DFT results

Within r2SCAN with spin-orbit coupling, KNaSrHgSbAs (Pmc21) is found to have a r2SCAN spin splitting at the conduction band minimum of 16 meV, a r²SCAN linear spin-splitting constant α<sub>CBM</sub> of 1.14 eV Å, a relative weight of the Rashba component in the r2SCAN conduction-band-edge spin texture of 88 %, a fraction of the CBM spin texture along a single axis (r2SCAN) of 82 %, an overall single-axis fraction of the CBM spin texture (r2SCAN) of 82 % and a r2SCAN VBM valley splitting of 0.000 meV. monoclinic AuBiPb<sub>3</sub>S<sub>5</sub> (No. 8) was studied in r2SCAN with spin-orbit coupling, where its r2SCAN spin splitting at the conduction band minimum equals 242 meV, its relative weight of the Rashba component in the r2SCAN conduction-band-edge spin texture equals 51 %, its fraction of the CBM spin texture along a single axis (r2SCAN) equals 100 %, its overall single-axis fraction of the CBM spin texture (r2SCAN) equals 92 % and its r2SCAN VBM valley splitting equals 0.000 meV. Within r2SCAN with spin-orbit coupling, cubic BiHgSrNa (No. 216) is found to have a r2SCAN spin splitting at the conduction band minimum of 100 meV, a r²SCAN linear spin-splitting constant α<sub>CBM</sub> of 2.09 eV Å, a relative weight of the Rashba component in the r2SCAN conduction-band-edge spin texture of 100 %, a fraction of the CBM spin texture along a single axis (r2SCAN) of 50 %, an overall single-axis fraction of the CBM spin texture (r2SCAN) of 33 % and a r2SCAN VBM valley splitting of 0.000 meV.